DFT results

formula & case & functional & remark & H···A distance as acceptor A in O–H···A [Å] & Δz above the uppermost heavy atom of the adsorbate-free surface [Å] \\
\hline
hydroxylated α-Al₂O₃(0001) surface with 15.3 bridging OH groups per nm² & Cl atom (bonded to Al; accepting an H bond from O; Cl-Al 2.15 Å; one of 2 alike) of intact adsorbed Al2Cl6, adsorbed at a surface density of 0.73 × 10¹⁴ per cm² & r2SCAN+rVV10 & partly dissociated, with a bond stretched by over 18% & 2.29 & 3.0 \\